First-principles data

MnPd<sub>10</sub> (C2/m) / r2SCAN meta-GGA (remark: metallic, and in good metals electrons carry most of the heat) / Pugh's ratio B/G: 2.85 / longitudinal elastic wave velocity (v<sub>l</sub>): 4.78 km s⁻¹ / shear wave velocity: 2.34 km s⁻¹ / mean acoustic wave velocity: 2.63 km s⁻¹ / Debye temperature (Θ<sub>D</sub>): 318 K / minimal lattice thermal conductivity (k<sub>min</sub>): 0.87 W/mK
RuIrPd (P3m1) / r2SCAN meta-GGA (remark: metallic, and in good metals electrons carry most of the heat) / Pugh's ratio B/G: 2.22 / longitudinal elastic wave velocity (v<sub>l</sub>): 5.40 km s⁻¹ / shear wave velocity: 2.86 km s⁻¹ / mean acoustic wave velocity: 3.20 km s⁻¹ / Debye temperature (Θ<sub>D</sub>): 393 K / minimal lattice thermal conductivity (k<sub>min</sub>): 1.1 W/mK
ErMgPd (P-62m) / r2SCAN meta-GGA (remark: metallic, and in good metals electrons carry most of the heat) / Pugh's ratio B/G: 3.93 / longitudinal elastic wave velocity (v<sub>l</sub>): 3.69 km s⁻¹ / shear wave velocity: 1.61 km s⁻¹ / mean acoustic wave velocity: 1.81 km s⁻¹ / Debye temperature (Θ<sub>D</sub>): 196 K / minimal lattice thermal conductivity (k<sub>min</sub>): 0.50 W/mK
Sr<sub>2</sub>Cu(SeO<sub>3</sub>)<sub>3</sub> (P-1) / r2SCAN meta-GGA / Pugh's ratio B/G: 1.90 / longitudinal elastic wave velocity (v<sub>l</sub>): 4.23 km s⁻¹ / shear wave velocity: 2.35 km s⁻¹ / mean acoustic wave velocity: 2.62 km s⁻¹ / Debye temperature (Θ<sub>D</sub>): 317 K / minimal lattice thermal conductivity (k<sub>min</sub>): 0.82 W/mK